Calculated properties

We ran HISS on IrNbNi₂Ta₂ [I4mm, No. 107] and found that its theoretical energy gap is 0.00 eV. We ran r2SCAN on As₂CdSn [P4̄m2, No. 115] (+1.2% biaxial strain parallel to (001)) and found that its strain perpendicular to the (001) plane is -1.342 %. When Hg₂SSe₄TeZn₄ [Cm, No. 8] is calculated with r2SCAN, the a is 15.47 Å, the b-axis length is 4.111 Å, the c is 9.910 Å, the ρ_calc is 6.250 g/cc, the average nearest-neighbor distance is 2.481 Å and the angle β between the conventional lattice vectors a and c is 106.3 deg. When Na2HgSiS4 [I-42m] (on the lattice of Ag2HgSiS4) is calculated with r2SCAN, the average nearest-neighbor distance is 2.283 Å and the ⟨dNN⟩ (Na site, 4-fold coordination) is 2.574 Å. When FeMn₄ [I4/m, No. 87] (at p = 8 GPa) is calculated with MS-B86bl, the density of states within about 0.4 eV of the Fermi energy is 0.929 states/eV per atom and the highest spin moment of any atom is 1.955 Bohr magnetons. We ran r2SCAN on Cd₃Mg₂SSe₄ [R3m, No. 160] (-1.5% biaxial strain parallel to (0001)) and found that its theoretical energy gap is 1.57 eV. We ran PBEsol on Ag₃Ru₅ [Amm2, No. 38] and found that its bulk modulus K is 194 GPa. We ran PBEsol+DMFT on F₆HgInMo [P312, No. 149] (keeping the MoZnInF₆ lattice) and found that its largest long-lived d-shell local moment in the paramagnetic state is 2.855 Bohr magnetons and its largest instantaneous d-electron local moment is 2.955 Bohr magnetons. When In2Al3P5 [R3m] (on the lattice of In2Al3As5) is calculated with PBEsol, the theoretical energy gap is 1.08 eV. We ran PBEsol on Cd₄SSe₃Te₂Zn₂ [C2, No. 5] and found that its enthalpy of formation is -0.52 eV atom⁻¹. We ran r2SCAN on Br₆CsIn₂Rb [Cm, No. 8] and found that its theoretical minimum direct band gap is 3.090 eV. We ran PET-OMAD-S (machine-learned potential) on CsRbS₄Y₂ [P6̄m2, No. 187] and found that its atomic volume is 27.1 A^3/atom. We ran r²SCAN+D3(BJ) on Zr3S2Se4 [R3] (at 1.5 GPa) (remark: without LO-TO splitting) and found that its top zone-centre optical mode is 312 cm-1. We ran PBEsol on Ba₂Cu₂MnO₂Se₂ [I4/mmm, No. 139] and found that its atomic volume is 17.9 A^3/atom. When Al₂BP₃ [P3m1, No. 156] (uniaxial strain ε = +2% along [0001]) is calculated with WC, the atomic volume is 17.7 A^3/atom. When CdSe₄TeZn₄ [Imm2, No. 44] is calculated with PBEsol, the atomic volume is 24.5 A^3/atom. When Bi₂HfO₆Sr [R3, No. 146] is calculated with HISS (remark: without LO-TO splitting), the top zone-centre optical mode is 668 cm-1. We ran PBEsol on Mn₃SiV₂ [R3̄m, No. 166] and found that its enthalpy of formation is -0.33 eV atom⁻¹. When S₂SeSr₄Te [Cmmm, No. 65] is calculated with r2SCAN, the atomic volume is 31.0 A^3/atom. We ran HISS on OSSb [I4/mmm, No. 139] (+2% [110] uniaxial strain, lateral dimensions fixed) (remark: doubtful) and found that its theoretical energy gap is 0.60 eV. We ran PBEsol on K2NaLiZn2O4 [Cm] (remark: without LO-TO splitting) and found that its top zone-centre optical mode is 586 cm-1. We ran PBEsol on Au₃PS₄ [P4̄3m, No. 215] and found that its lowest q = 0 optical phonon frequency ν_opt (minus sign if imaginary) is -26.31 cm-1. We ran PBEsol on InO₈W₂Y [P3̄m1, No. 164] and found that its hole effective mass (harmonic mean over directions) is 1.783 m₀, its GH is 12.28 GPa, its modulus of elasticity (Hill average) is 32.77 GPa, its elastic constant C11 is 69.15 GPa and its elastic constant C12 is 36.73 GPa. When Cs₂Mg₂S₄Sr [C2/m, No. 12] (+0.8% biaxial strain parallel to (001)) is calculated with PBEsol, the lowest q = 0 optical phonon frequency ν_opt (minus sign if imaginary) is 38.10 cm-1.